Simulation summary

isolated system of one neutral strontium atom and one neutral lutetium atom, lowest electronic state found, head-on collision, by centre-of-mass energy by scalar-relativistic Hartree-Fock (remark: not checked against measurements) -> distance of closest approach (at 1 eV) 2.639 Å, distance of closest approach (at 3 eV) 2.325 Å, distance of closest approach (at 10 eV) 1.906 Å, distance of closest approach (at 30 eV) 1.549 Å, distance of closest approach (at 100 eV) 1.203 Å, distance of closest approach (at 300 eV) 0.936 Å
isolated system of one neutral chromium atom and one neutral palladium atom, lowest electronic state found, head-on collision, by centre-of-mass energy by scalar-relativistic MP2 (remark: not checked against measurements) -> distance of closest approach (at 30 eV) 1.266 Å, distance of closest approach (at 100 eV) 1.027 Å, distance of closest approach (at 300 eV) 0.808 Å, distance of closest approach (at 1000 eV) 0.600 Å, distance of closest approach (at 3000 eV) 0.4187 Å